Computed values

the gas-phase dissociative ionization e⁻ + AsCl2(NCO) → AsCl2⁺ + NCO + 2 e⁻; PBE0-D3(BJ)//ωB97X-D3(BJ) (remark: not checked against measurements); 0 K thermochemical threshold energy: 11.89 eV
a free-standing (101) film of 8 cation layers cut from polar orthorhombic (Pca21) HfO2, polar axis c, at +1.5% biaxial strain, bare; one-shot HSE06 on r2SCAN+rVV10 orbitals and geometries (remark: not checked against measurements; includes the effect of the field from its faces' net charge; it may have no barrier to the lower form; only metastable); slab excess energy over the equally strained bulk, divided by the combined area of both faces: 1.842 J/m^2; energy relative to the unstrained bulk monoclinic (P21/c) phase: 626.4 meV per cation
magnesium-doped HfO$_{2}$ in the polar Pca2_1 phase, Mg on 3.12% of cation sites with compensating V_O on 1.56% of O sites, clamped to the polar phase's (001) plane at -2% biaxial strain, in its own lowest orientation, one quasi-random Hf31MgO63 cell; r2SCAN+rVV10; unit-cell volume per cation site: 32.99 Å³; average in-plane stress (positive = tensile, negative = compressive): -1.3 GPa
Mo(110) (clean surface), reaction MoO2Cl2 → MoOCl2* + O* at a full inhibitor layer of 1-hexyne (bound by BuCCH → C6H9* + ½ H2; 5.9 per nm²), less one molecule per cell,, 1.54 nm² cell; rev-vdW-DF2//r2SCAN+rVV10 (remark: not checked against measurements; from a constrained structure, not a true saddle; other bonds change too; the top may be a constrained point on the way into the layer); transition-state energy relative to the separated reactants: -0.20 eV; transition-state destabilization by the inhibitor (positive if raised), inhibited minus uninhibited surface at their respective best sites: 4.44 eV
amorphous In2O3, O atom (bonded to 3 In; 3.75 Å from the defect) at an O vacancy (charge +2; the missing O was bonded to 4 In; nearest metals In at 2.2 Å, In at 2.5 Å, In at 2.9 Å, In at 3.0 Å and In at 3.6 Å); r2SCAN (remark: such values missed their lab check; a learned potential made the glass); ¹⁷O QCC (C_Q): 5.50 MHz; quadrupolar asymmetry: 0.42
the gas-phase dissociative electron attachment e⁻ + InFBr2 → InBr2 + F⁻; PBE0-D3(BJ)//ωB97X-D3(BJ) (remark: not checked against measurements); 0 K thermochemical threshold energy: 1.06 eV
free-standing 1T-SnSe$_{2}$ monolayer with an N interstitial inside the layer; dielectric-dependent range-separated hybrid r2SCAN (remark: the defect holds the carrier little better than the perfect sheet does; the same atoms are lower as another defect; such values missed their lab check); (2+/1+) thermodynamic transition level above the valence band edge: 0.23 eV; (2+/1+) thermodynamic transition level below the conduction band edge: 2.13 eV; (+2/+1) charge transition level relative to the vacuum level: -6.81 eV
isolated Sn⁰–Xe⁰ atom pair, lowest electronic state found, relative to the separate atoms; scalar-relativistic CCSD(T) (remark: not checked against measurements); two-body interaction energy at 2.4 Å separation: 2.023 eV; two-body interaction energy at 2.6 Å separation: 0.900 eV; two-body interaction energy at 2.8 Å separation: 0.345 eV; two-body interaction energy at 3 Å separation: 0.082 eV; two-body interaction energy at 3.25 Å separation: -0.048 eV
isolated Rb⁰–Tc⁰ atom pair, lowest electronic state found, spin-unrestricted; scalar-relativistic r2SCAN (remark: spin-contaminated, so the true ground state's may differ); net number of unpaired spins at a separation of 0.3 Å: 0.00; net number of unpaired spins at a separation of 1.6 Å: 0.00; net number of unpaired spins at a separation of 1.8 Å: 0.00
single F dopant replacing a host atom 3.1 Å under the W(100) surface, F relaxes off the site; RPBE on rescaled rev-vdW-DF2 geometries (remark: the same calculation in rev-vdW-DF2 missed its lab check on pure metals); energy to replace one tungsten atom with fluorine, referred to gaseous HF less half a molecule of H$_{2}$ and to solid tungsten: 4.84 eV; segregation energy E$_{seg}$ with respect to the same type of site at a depth of 4.6 Å (negative if this site is favoured): -0.52 eV
wurtzite GaN in P63mc, Ta on Ga's site, net spin 0 μB at charge +2 and 1 μB at charge +1; DD-r2SCAN (remark: such values missed their lab check); vertical electron photoionization energy of the defect in charge state +1: 1.24 eV; vertical luminescence energy for valence-band hole capture, initial defect charge +1: 2.45 eV
the aqueous equilibrium [TaF3(OH)2(H2O)] + HF ⇌ [TaF4(OH)(H2O)] + H2O; ωB97M-V/SMD//B3LYP-D4 with 12 explicit outer waters (remark: not checked against measurements, and ωB97M-V/SMD's mean absolute error on binding constants is 1.8 log units); log K$_{eq}$ at 25 °C: 4.7; ΔG° of reaction at 25 °C: -27.0 kJ/mol
second transition state in the aqueous cleavage of the Si-O bond of Si(CH3)(OH)2-OSiH3 (a cluster model of a low-k organosilicate) by water (helped by ethylenediamine), 3 further explicit waters, etchant at 1 mol/L, associative path; at this point: Si-O breaks; ωB97M-V/SMD//B3LYP-D4; Wiberg bond order (WBO) of the silicon–oxygen bond to the leaving group: 0.24; IAO atomic charge at the Si centre: 1.78 e; net atomic charge of the leaving O from IAO population analysis: -1.04 e
MgCp2 adsorbed on Ge(100)-(2×1), with one Cl on each dimer atom, coverage 0.78 per nm², intact; r2SCAN+rVV10 (remark: at best metastable, as a reacted form is lower in r2SCAN+rVV10); d$_{min}$(Mg_ads···Cl_surf), nonbonded: 3.92 angstrom
dried amorphous SiO$_{2}$ surface with strained, exposed Si and a free OH density of 1.4 nm⁻², C atom (bonded to 3 H and S) of intact adsorbed MeSH, coverage 0.69 per nm²; PBEsol ΔSCF on r2SCAN+rVV10 geometries (remark: not checked against measurements; one small patch, and a learned potential made the glass; the surface is metastable, as it has a lower form); core-level C 1s binding-energy shift (relative to C bonded to 3 H and S in gaseous MeSH): 0.53 eV
vacuum-separated ZrO$_{2}$ (001) slab containing 6 cation planes and constructed from the non-centrosymmetric orthorhombic structure (space group Pca2_1), polar axis c, with 1 × (O replaced by NH) on each face per 27 Å² cell, faces named by its polarization as cut; r2SCAN+rVV10 (remark: not checked against measurements; the film left that phase as it relaxed, and what it became depends on the search); Δd_1,2/d$_{bulk}$ (cation layers counted from the positive-polarization face): 4.0 %; Δd_2,3/d$_{bulk}$ (cation layers counted from the positive-polarization face): 4.3 %; Δd_3,4/d$_{bulk}$ (cation layers counted from the positive-polarization face): 4.0 %; Δd_4,5/d$_{bulk}$ (cation layers counted from the positive-polarization face): 4.3 %; Δd_5,6/d$_{bulk}$ (cation layers counted from the positive-polarization face): 4.0 %